| Formula | Case | Theory | Remark | Result |
|---|---|---|---|---|
| amorphous phase of HfAl₂O₅ | reaction Hf-O + NH3 → Hf-NH2 + H-O of one molecule with one Hf-O bond, at one 3.89 Å bond picked for a low transition state, with the attacked Hf bonded to 6 O, and the leaving O to 1 Al and 2 Hf at angles of 64°, 67° and 134° to the bond, at the transition state | r2SCAN+rVV10 | a learned potential made the glass; other bonds change too; the attacked bond doesn't fully break; a higher saddle may lie on the way | Bader charge on the attacked Hf atom 2.62 e; partial charge (Bader) on the leaving O -1.45 e; Bader charge of the molecule-derived N -1.40 e; net atomic charge of the transferred H from Bader analysis 0.55 e |
| amorphous phase of HfSiO₄ | reaction Hf-O + CH3OH → Hf-OCH3 + H-O of one molecule with one Hf-O bond, at one 2.19 Å bond picked as typical, with the attacked Hf bonded to 7 O, and the leaving O to 1 Si and 2 Hf at angles of 87° and 136° to the bond, before the molecule comes | r2SCAN+rVV10 | a learned potential made the glass | Bader charge on the attacked Hf atom 2.65 e; partial charge (Bader) on the leaving O -1.53 e |